Calculated properties

Q: What does mBEEF give for cubic YZnAl4 [F-43m]?
A: The volume is 19.0 Å³/atom.

Task: estimate the HSE06+D3(BJ) result for orthorhombic Hf2S3Se [Fmm2] (at 12 gigapascals).
Answer: density of states within about 0.2 eV of the Fermi level 0.316 states/eV per atom